Calculated properties

We ran HSE06 on a N3≡Ga• dangling bond near the Si3N4/GaN polar-face interfaces (interface 1 (Si3N4 on Ga-polar GaN(0001)), 0.6 Å into the GaN) (remark: one site in one model; a metastable level; this method failed its lab check on Si and SiC) and found that its transition level above valence band of GaN (+1/0) is 2.65 eV, its transition level below conduction band of GaN (+1/0) is 0.56 eV, its transition level above valence band of amorphous Si3N4 (+1/0) is 2.12 eV and its transition level below conduction band of amorphous Si3N4 (+1/0) is 2.33 eV.
We ran HSE06 on interstitial H near the interface of Al2O3 on GaN(0001) (1.3 Å into the GaN from interface 1, the Ga face, (0001), of GaN against Al2O3, bonded to 1 N at charge +1, bonded to 1 Ga at charge -1) (remark: one site in one model; a metastable level; the H stays a proton, with its electrons on the stack's own atoms; its depth differs with its charge; this method missed its lab check) and found that its transition level above valence band of GaN (0/-1) is 2.08 eV, its transition level below conduction band of GaN (0/-1) is 1.13 eV, its transition level above valence band of amorphous Al2O3 (0/-1) is 2.49 eV and its transition level below conduction band of amorphous Al2O3 (0/-1) is 2.95 eV.
When V_O near the SiO2/GaN interface on the polar faces of GaN (4.4 Å deep in a-SiO2 on Ga-face GaN (0001), interface 1, 2 Si neighbours) is calculated with r2SCAN (remark: one site in one model; one charge is only metastable; the defect moves or rebonds away from this site; not converged with the cell's size; the same calculation in HSE06 missed its lab check), the transition level above valence band of GaN (+2/0) is 3.14 eV.
We ran HISS on a missing nitrogen atom near the interface of Al0.25Ga0.75N coherently grown on GaN(0001) (4.2 Å into the GaN from interface 1 (Ga-face (0001) GaN against Al0.25Ga0.75N), site bonded to 4 Ga) (remark: one site in one model; the same calculation in HSE06 missed its lab check) and found that its transition level above valence band of GaN (+3/+1) is 0.90 eV, its transition level above valence band of GaN (+1/0) is 3.62 eV and its transition level above valence band of GaN (0/-1) is 3.67 eV.